Computed values

When orthorhombic perovskite CaVO3 is calculated with r²SCAN, the theoretical E_gap is 0.00 eV.